{"compound": "Σ5 (210)[001] symmetric tilt coincidence-site-lattice boundary in CsCl-type NiAl with Mn occupying the Al site", "system": "Al substitutional site, 2.1 Å off the boundary plane, 1 solute/0.73 nm²", "method": "DFT-r2SCAN", "remark": "not checked against measurements", "energy of the segregated solute minus that of the solute on a substitutional site in bulk NiAl [eV]": 0.07}